First-principles data

HSE06@PBE gives the monoclinic GeSi2 (001) surface (C2/m) (10.1 Å slab, dangling bonds saturated with H) a computed minimum direct band gap of 2.127 eV.
DFT-r2SCAN gives a neutral P-on-S antisite in ZnGaPS (R3m) (28-atom cell) an average outward relaxation of the first-neighbor shell around the defect of -0.062 Å and a largest atomic shift in the host crystal of 0.088 Å.
DFT-PBEsol predicts that a neutral Si vacancy defect (VSi) in zinc-blende carborundum (cell size N_atoms = 54) has an average outward relaxation of the first-neighbor shell around the defect of 0.174 Å and a largest atomic shift in the host crystal of 0.174 Å.
HSE06@PBE gives the (110) surface of zinc-blende CdSe (F-43m) (8.6 Å film) an EA of 4.06 eV. Experimentally, CdSe (wurtzite, P63mc) has an electron affinity of 4.95 eV (300 K).
BLYP+D3 predicts that triclinic SnSiGeO6 (P1) (remark: doubtful) has a directionally averaged hole effective mass (harmonic mean) of 4.081 mₑ.
DFT-r2SCAN gives hexagonal RuPt (P-6m2) a formation energy per atom of 0.14 eV per atom.
DFT-PBE predicts that the (001) face of orthorhombic CsI3 (caesium triiodide) (Pnma) (15.1 Å thick) has an E_vac − E_VBM of 5.96 eV.
DFT-PBEsol predicts that cubic Ag2O (Pn-3m) has a formation energy per atom of -0.08 eV per atom. As measured, it has a formation enthalpy of -30.56 kJ/mol (298 K).
DFT (LDA) predicts that cubic strontium titanium trioxide (Pm-3m) has a cell parameter a of 3.858 Å, a density of 5.308 g/cm³, an average nearest-neighbor distance of 2.089 Å and a Sr–neighbour distance averaged over the 12 closest atoms of 2.728 Å. When it is measured, a = 3.9 Å (cubic) and the density is 5.13 g/cm³ (isometric, single crystal).
DFT (LDA) predicts that a 2D sheet of monoclinic ordered Al0.5Ga0.5Cl3 (C2) (layer number N = 1) has an E_vac − E_VBM of 8.09 eV.
DFT-PBE predicts that tetragonal Pb2HfRuO6 (P4/mmm) (remark: doubtful) has a net magnetization of 0.20 μ_B/atom.
optB86b-vdW predicts that rhombohedral W3Cr2MoN6 (R3) has an electronic density of states near the Fermi level (within about 0.4 eV) of 0.622 states/eV per atom.
DFT-r2SCAN gives orthorhombic ordered Sn0.375Ge0.375Si0.25 (Fmm2) an energy of mixing ΔE_mix (reference states: Ge3Si and Sn3Si, both in space group P-4m2) of 26.14 meV/atom.
DFT-PBE predicts that monoclinic Sc2AlInN4 (Cm) has a longitudinal wave velocity of the polycrystalline aggregate of 8.162 km s⁻¹, a polycrystalline transverse sound velocity of 4.781 km s⁻¹ and a Debye characteristic temperature from elastic data of 705.8 K.
DFT-PBE predicts that a neutral F interstitial defect (F_i) in trigonal Li3Cl2Br (P3m1) (cell size N_atoms = 36) (remark: doubtful: the moment doesn't fit the electron count, so bands are partly filled on this k-mesh) has a M_tot per cell of 0.783 Bohr magnetons and a largest local magnetic moment (spin contribution) of 0.205 Bohr magnetons.
DFT-PBE predicts that a Cd-for-Ga substitution (CdGa) in tetragonal In2GaP3 (I-4m2) ((001) biaxial strain ε∥ = -1% (ordered-cell indexing), 1 of 5 sublattice sites) (remark: doubtful: it includes the strain energy of another functional's geometry) has an energy of substitution of 1.28 eV.
DFT (LDA) predicts that the monoclinic caustic soda (010) surface (10.1 Å thick) has an E_vac − E_VBM of 4.31 eV.
RPBE predicts that the monoclinic copper difluoride (001) surface (P2_1/c) (11.7 Å thick) has an electron work function of 7.10 eV.
MACE-MPA-0 (machine-learned potential) predicts that the (010) surface of Li2TaNbN4 (C2/m) (6.1 Å film) has a surface energy of 1.46 J/m2.
WC gives a neutral Sn vacancy (6-fold site) in spinel Sn3N4 (Fd-3m) (28-atom cell) a computed highest occupied to lowest unoccupied eigenvalue gap of 0.000 eV.
DFT-PBE predicts that cubic Zr4Co4BiSb3 (P-43m) (remark: doubtful) has a static k value of 28.6.
DFT-PBEsol gives Co4HfZrSi4 (P4/mmm) an electronic density of states near the Fermi level (within about 0.4 eV) of 0.563 states/eV per atom, a Voigt–Reuss–Hill shear modulus of 116.1 GPa, an E_Hill of 292.6 GPa, an elastic stiffness coefficient c11 of 328.1 GPa, an elastic stiffness coefficient c12 of 135.1 GPa and an elastic stiffness coefficient c13 of 138.1 GPa.
DFT-PBE predicts that orthorhombic Pb2LaNbS6 (Pmm2) (remark: doubtful: the gap is so narrow that the bands may be inverted) has a directionally averaged hole effective mass (harmonic mean) of 0.874 mₑ.
DFT-PBE predicts that an In-for-Sn substitution (InSn) (next to 1 S and 5 Se) in a sheet of Sn2PtSSe5 (16.7% In-doped) (remark: doubtful) has an electron work function of 5.73 eV.
rev-vdW-DF2 predicts that a sheet of PbSnO2 (P4mm) (2 layers) has an energy of cleavage of 0.56 J/m2.
DFT-r2SCAN predicts that hexagonal TaMoN2 (P-6) has a cell parameter a of 5.170 Å and a lattice constant c of 5.759 Å.
DFT-PBEsol predicts that the orthorhombic ordered Ge0.5Sn0.5O2 (010) surface (Cmmm) (9.8 Å thick) has an E_vac − E_VBM of 7.19 eV.
DFT-PBE gives a neutral Pd vacancy defect (VPd) in rhombohedral CoPd (R-3m) (cell size N_atoms = 32) an average outward relaxation of the first-neighbor shell around the defect of -0.061 Å and a largest atomic shift in the host crystal of 0.071 Å.
PET-OMat-S (machine-learned potential) predicts that the monoclinic WMo5 (100) surface (P2/m) (8.1 Å thick) has a surface energy of 3.10 J/m2.
DFT-PBE predicts that a neutral Ni vacancy in Fe4Co3Ni (I4/mmm) (32-atom cell) has an average outward relaxation of the first-neighbor shell around the defect of -0.105 Å and a largest atomic shift in the host crystal of 0.105 Å.
DFT-PBEsol gives the rhombohedral ordered ZnS0.5Te0.5 (11-20) surface (R3m) (4.0 Å thick) an EA of 3.08 eV.
Buckingham (force field) gives the anatase titanium(IV) oxide (110) surface (I4_1/amd) (6.6 Å thick) a surface energy of 2.22 J/m2. In the lab, TiO2 (anatase, I41/amd) shows a mean surface energy of 0.74 J/m² (anhydrous surface).